crystal, symmetry, system, functional, result
tetragonal SiS₂, "I4̄2d, no. 122", at 6 GPa, rSCAN, electron effective mass 0.40 mₑ
InIr₇, "Fm3̄m, no. 225", -, MACE-MPA-0 (machine-learned potential), minimum optical phonon frequency ω_min at the Γ point (imaginary modes negative) 62.97 1/cm
Au₄CoRu₄, "I4/mmm, no. 139", biaxially strained by -1.2% in the (100) plane, r2SCAN, magnetic moment per atom 0.6 μB per atom
Nb₆Ti₂C₄AsP₃, "Cm, no. 8", -, HSE06, calculated Eg 0.0 eV
Mn₃ScS₄, "R3̄m, no. 166", -, HSE06, largest atomic spin magnetic moment 4.352 μB
Al2PAs, P-4m2, -, SevenNet-0 (machine-learned potential), volume 22 Å³/atom
ordered Sn₀.₂Ge₀.₈S, "Immm, no. 71", -, PBEsol, formation energy from the elements -0.3 eV/atom
PdCaCl₆, "R3̄m, no. 166", -, PET-OMat-S+D3(BJ) (machine-learned potential), formation energy from the elements -1.4 eV/atom